First-principles data

| crystal | symmetry | functional | result |
|---|---|---|---|
| SrB2Se6 | No. 64 | r2SCAN+rVV10 | minimum B–Se interatomic distance 2.02 Å; minimum Sr–Se interatomic distance 3.19 Å |
| Ti2Ge | I4/mcm | r2SCAN | nearest-neighbour Ge–Ge distance 2.53 Å; nearest-neighbour Ti–Ti distance 2.65 Å |